DFT results

## Fe$_{2}$SiB$_{2}$ (P4/mbm)
r2SCAN results
net magnetization: 0.64 Bohr magnetons per atom

## Cs$_{8}$Zn$_{8}$Mo$_{12}$O$_{49}$ (P1)
r2SCAN results
net magnetization: 0.00 Bohr magnetons per atom

## InBS$_{3}$ (R$\bar{3}$)
r2SCAN+rVV10 results
net magnetization: 0.00 Bohr magnetons per atom

## intermetallic MgCoGa (P4/nmm)
r2SCAN results
net magnetization: 0.00 Bohr magnetons per atom

## Zn$_{2}$Sr$_{6}$As$_{2}$Se$_{5}$ (R$\bar{3}$m)
r2SCAN+rVV10 results
net magnetization: 0.00 Bohr magnetons per atom

## niobium iridium telluride (Nb$_{2}$IrTe$_{4}$) (C2/m)
r2SCAN results
net magnetization: 0.00 Bohr magnetons per atom

## GaCd$_{5}$Li$_{7}$Ge$_{3}$O$_{16}$ (P1)
r2SCAN results
net magnetization: 0.00 Bohr magnetons per atom

## zinc beryllium sulfide (Zn$_{3}$BeS$_{4}$) (R3m)
r2SCAN results
net magnetization: 0.00 Bohr magnetons per atom

## Li3BiZn2O6 (P3112)
r2SCAN+rVV10 results
net magnetization: 0.00 Bohr magnetons per atom

## KSr5Ni8Zn4Ge7As5 (P4mm)
r2SCAN results
net magnetization: 0.00 Bohr magnetons per atom

## Ir3Be2Al (P-3m1)
r2SCAN results
net magnetization: 0.00 Bohr magnetons per atom

## titanium gold carbide (Ti$_{3}$Au$_{2}$C$_{2}$) (R$\bar{3}$m)
PBEsol results
net magnetization: 0.00 Bohr magnetons per atom